formula & space group & method & result \\
\hline
CrInMgO4 & #91 & HSE06 hybrid DFT & sizes of the largest moments within atomic spheres (Cr) 2.47 μB \\
Tc2TiV & #225 & r2SCAN meta-GGA & permittivity at 633 nm (ε1) 1.5; permittivity at 633 nm (ε2) 29 \\
AcF8Hg2Na & #10 & r2SCAN shifted to the HSE06 gap & onset of direct absorption at 1 per μm 4.77 eV; calculated onset above band gap 0.59 eV; onset of direct absorption at 10 per μm 5.69 eV; direct absorption at 589 nm 0.00 per μm; efficiency of an ideal solar cell 0.5 μm thick by direct absorption 0.0 % \\
GeSbY2 & #63 & r2SCAN+rVV10 & mean Bader basin volume (Y) 16.9 Å³; mean Bader basin volume (Ge) 31.0 Å³; mean Bader basin volume (Sb) 39.8 Å³ \\
Rh2SbSc & #139 & r2SCAN meta-GGA & states at the Fermi level per eV per atom of its element (Sc 3d) 0.21; states at the Fermi level per eV per atom of its element (Rh 4d) 0.46; states at the Fermi level per eV per atom of its element (Sb 5s) 0.008; states at the Fermi level per eV per atom of its element (Sb 5p) 0.25 \\
I4RaSr & #166 & r2SCAN+rVV10 & mean Bader charge (Ra) 1.56 e; mean Bader charge (Sr) 1.60 e; mean Bader charge (I) -0.79 e \\
CuNb12Sn3 & #47 & r2SCAN meta-GGA & electrons per atom (filled shells, Nb 4d) 4.3; band centre from the Fermi level (filled shells, Nb 4d) -1.88 eV; electrons per atom (filled shells, Cu 3d) 9.6; band centre from the Fermi level (filled shells, Cu 3d) -3.29 eV; electrons per atom (filled shells, Sn 5s) 1.2; band centre from the Fermi level (filled shells, Sn 5s) -8.45 eV \\
Ag2AuSr5 & #140 & r2SCAN meta-GGA & volume 35 Å³/atom \\
H2I4LaPu & #187 & r2SCAN+rVV10 & electrons per atom (filled shells, La 5d) 2.0; electrons per atom (filled shells, La 4f) 0.2; band centre from the valence band top (filled shells, La 4f) -2.10 eV; electrons per atom (filled shells, Pu 6d) 2.2; electrons per atom (filled shells, Pu 5f) 5.3; band centre from the valence band top (filled shells, Pu 5f) -0.81 eV \\
F9K3Na2Ti & #164 & r2SCAN meta-GGA & hole mass (in the ab plane) 4.8 m_e \\
IrNi2Rh & #119 & r2SCAN meta-GGA & states at the Fermi level 1.12 per eV per atom \\
AlCa3Zn3 & #12 & r2SCAN meta-GGA & interband ε2 (0.5 eV) 90; interband ε2 (0.75 eV) 58; interband ε2 (1 eV) 33; interband ε2 (1.25 eV) 25; interband ε2 (1.5 eV) 20; interband ε2 (2 eV) 11 \\